ZrRh3 on GaN(10-10) | DFT-r2SCAN | energy per unit interface area 1.48 J/m2